Q: What does r²SCAN give for iron in an interstitial position in zirconia (ZrO₂) (space group P4₂/nmc)?
A: The minimum Fe–O interatomic distance in charge state -1 is 2.04 angstrom and the minimum Fe–O interatomic distance in charge state -2 is 1.93 angstrom.